Calculated properties

romarchite (tin monoxide), Ru interstitial defect
functional: HSE
dNN(Ru–O) at q = +2: 2.17 Å
dNN(Ru–O) at q = +1: 2.17 Å
dNN(Ru–O) at q = 0: 2.27 Å

hexagonal La2O3 (space group P-3m1), Ru on La's site
functional: r²SCAN
dNN(Ru–O) at q = +5: 1.90 Å
ruthenium displacement from the lattice site in the +5 charge state: 0.50 Å
dNN(Ru–O) at q = +3: 1.77 Å
ruthenium displacement from the lattice site in the +3 charge state: 0.45 Å
dNN(Ru–O) at q = +2: 2.00 Å
ruthenium displacement from the lattice site in the +2 charge state: 0.26 Å

B-tantalum pentoxide, Ru-on-Ta substitution
functional: HSE
dNN(Ru–O) at q = 0: 1.80 Å
ruthenium displacement from the lattice site in the 0 charge state: 0.11 Å
dNN(Ru–O) at q = -1: 1.82 Å
ruthenium displacement from the lattice site in the -1 charge state: 0.13 Å
dNN(Ru–O) at q = -2: 1.94 Å
ruthenium displacement from the lattice site in the -2 charge state: 0.19 Å

zircon-type hafnium silicate, Ru interstitial defect
functional: HSE
dNN(Ru–O) at q = +4: 1.94 Å
dNN(Ru–O) at q = +3: 1.98 Å
dNN(Ru–O) at q = +2: 2.03 Å
dNN(Ru–O) at q = +1: 2.04 Å
dNN(Ru–O) at q = 0: 2.02 Å
dNN(Ru–O) at q = -2: 2.05 Å

cubic yttrium oxide, Ru-on-Y substitution, on the 8a site with 6 O neighbours at a mean 2.28 Å
functional: DD-RSH-CAM
dNN(Ru–O) at q = +1: 2.04 Å
ruthenium displacement from the lattice site in the +1 charge state: 0.00 Å
dNN(Ru–O) at q = 0: 2.12 Å
ruthenium displacement from the lattice site in the 0 charge state: 0.00 Å
dNN(Ru–O) at q = -1: 2.26 Å
ruthenium displacement from the lattice site in the -1 charge state: 0.00 Å

wurtzite beryllium oxide (space group P6_3mc), Ru-on-Be substitution
functional: HSE
dNN(Ru–O) at q = -3: 2.00 Å
ruthenium displacement from the lattice site in the -3 charge state: 0.28 Å
dNN(Ru–O) at q = -4: 1.96 Å
ruthenium displacement from the lattice site in the -4 charge state: 0.54 Å

anatase (titanium dioxide), Ru interstitial defect
functional: r²SCAN
remark: the guest may have taken a host atom's site
dNN(Ru–O) at q = +5: 1.85 Å
dNN(Ru–O) at q = +4: 1.92 Å

monoclinic zirconia (space group P2_1/c), Ru interstitial defect
functional: r²SCAN
remark: this charge state isn't settled
dNN(Ru–O) at q = +5: 1.90 Å

α-quartz GeO2 (space group P3121), Ru on Ge's site
functional: r²SCAN
dNN(Ru–O) at q = -1: 1.94 Å
ruthenium displacement from the lattice site in the -1 charge state: 0.66 Å
dNN(Ru–O) at q = -2: 1.83 Å
ruthenium displacement from the lattice site in the -2 charge state: 0.71 Å

rhombohedral YOF (space group R-3m), Ru on Y's site
functional: HSE
dNN(Ru–O) at q = +3: 1.74 Å
ruthenium displacement from the lattice site in the +3 charge state: 0.27 Å
dNN(Ru–O) at q = +2: 1.76 Å
ruthenium displacement from the lattice site in the +2 charge state: 0.28 Å
dNN(Ru–O) at q = +1: 1.88 Å
ruthenium displacement from the lattice site in the +1 charge state: 0.26 Å

ferroelectric lithium niobate, Ru-on-Li substitution
functional: r²SCAN
dNN(Ru–O) at q = +4: 1.93 Å
ruthenium displacement from the lattice site in the +4 charge state: 0.17 Å
dNN(Ru–O) at q = +3: 1.97 Å
ruthenium displacement from the lattice site in the +3 charge state: 0.20 Å
dNN(Ru–O) at q = +2: 2.02 Å
ruthenium displacement from the lattice site in the +2 charge state: 0.26 Å

YAG (YAG), Ru-on-Y substitution
functional: r²SCAN
remark: this charge state isn't settled
dNN(Ru–O) at q = +3: 2.04 Å
ruthenium displacement from the lattice site in the +3 charge state: 0.26 Å